Simulation summary

Sn2Zr2S7Se (Pm), nanosheet, thickness 1 layer | LDA | IP 6.62 eV
Hf4SbAsP2 (P-6m2), (11-20)-oriented surface, 7.4 Å thick | HSE06 | work function φ 4.03 eV
Cd3Mg2Te5 (I-4m2), (100)-oriented surface, 4.6 Å thick | PBEsol | surface energy 0.27 J/m²
Mg5VRh6 (Cmmm), (010) surface, 6.5 Å film | r2SCAN | work function φ 4.15 eV